{"compound": "silicon", "system": "N-B pair (N_Si–B_Si), charge 0, C3v symmetry, local vibrational mode: the highest of 2, 2-fold degenerate", "method": "HSE06 at r2SCAN's lattice", "harmonic wavenumber (64-site cell, one k-point) [cm-1]": 704}
{"compound": "SiO2(101) (α-cristobalite, 4.9 single silanols/nm²)", "system": "band of the Hf-Cl stretch of Cl bonded to Hf (one mode per cell) at the reacting site after the step O-HfCl3* + NH3 → O-HfCl2(NH2)* + HCl (earlier: HfCl4 binds at O-H and loses Cl as HCl), computational cell 1.6 nm² in area", "method": "r2SCAN+rVV10", "remark": "such values missed their lab check in r2SCAN+rVV10; the product may have lower forms; less sure, as it couples to atoms that were held", "harmonic wavenumber [cm-1]": 371, "harmonic wavenumber with D in place of H [cm-1]": 370}
{"compound": "(0001) surface of β-Si3N4 bearing 6.0 NH2 and 6.0 NH per square nanometer", "system": "band of the C-H stretch of CH2 bonded to C and N (the lower in wavenumber of 2 such; 4 modes per cell) at the reacting site after the step N-H* + Hf(NEtMe)4 → N-Hf(NEtMe)3* + HNEtMe, computational cell 1.5 nm² in area", "method": "rev-vdW-DF2", "remark": "such values missed their lab check in r2SCAN+rVV10; the product may have lower forms", "harmonic wavenumber (intensity-weighted mean) [cm-1]": 2800}